MgTe (P63/mmc), at 4 GPa
functional: HSE06@PBE
calculated band-gap energy: 1.35 eV
observed: MgTe (phase not stated) at ambient pressure: band gap = 3.5 eV (approximate)